hybrid DFT (HSE06) gives the (110) surface of TaNiAl2 in P4/mmm (10.0 Å film) a workfunction of 4.42 eV.

hybrid DFT (HSE06) predicts that the (110) facet of Ni2LaGeSb in P4/nmm, No. 129 (8.6 Å film) has a mean density of states in a window of roughly ±0.2 eV centred on EF of 0.472 states/eV per atom.